| Formula | Symmetry | Functional | Remark | ΔE_mix vs. P63/mmc AuSn and P63/mmc NiSn [meV per atom] |
|---|---|---|---|---|
| rhombohedral NiAu5Sn6 intermetallic | R-3, No. 148 | PBEsol | doubtful | 13.60 |